Computed values

crystal  space group  system  functional  remark  result
NiSi  Pmmn  -  DFT (PBEsol)  doubtful: it includes the strain energy of another functional's geometry  energy relative to the P213 phase -46.49 meV atom⁻¹
monoclinic K2SbNbO6  Pm  -  DFT (PBEsol)  doubtful: it relaxed to a cell whose proportions differ from the given one's by over 8%  harmonic average of the effective mass of holes over crystal directions 1.210 m₀; GH 101.0 GPa; modulus of elasticity (Hill average) 248.3 GPa; νH 0.229; longitudinal sound speed in the polycrystalline material 7.507 km s⁻¹
tetragonal CrN (chromium(III) nitride)  I4/mmm  at 5 GPa  HSE06 hybrid DFT  -  magnetization M 0.00 μB/atom
trigonal ScInAlN3 (scandium indium aluminum nitride)  P-3m1  -  DFT (PBE)  -  bulk modulus 198 GPa